We ran r²SCAN on In4Pd4Ba3 (space group Immm) and found that its bulk modulus is 58 GPa. We ran r²SCAN on Pd5MgY4 (space group P4/mmm) and found that its bulk modulus is 97 GPa. When La2SiO5 (space group P21/c) is calculated with r²SCAN, the bulk modulus is 95 GPa. When Ba2Ti13O22 (space group P21) is calculated with r²SCAN+U, the bulk modulus is 155 GPa. We ran r²SCAN on NbTi2Zr (space group P4/mmm) and found that its bulk modulus is 107 GPa. When Ni6Nb2Ta5 (space group R-3m) is calculated with r²SCAN, the bulk modulus is 226 GPa. We ran r²SCAN on Cu2PtMg3 (space group P-3m1) and found that its bulk modulus is 94 GPa. When RuPr3I3 (space group P2_1/m) is calculated with r²SCAN+rVV10, the bulk modulus is 27 GPa. We ran r²SCAN+rVV10 on SnCl4 (space group P2_1/c) and found that its bulk modulus is 8 GPa. When Al4Ga2Sr3 (space group C2/m) is calculated with r²SCAN, the bulk modulus is 45 GPa. When RuMo2B2 (space group Pnnm) is calculated with r²SCAN, the bulk modulus is 319 GPa. When Gd4Ba3O9 (space group R32) is calculated with r²SCAN, the bulk modulus is 106 GPa.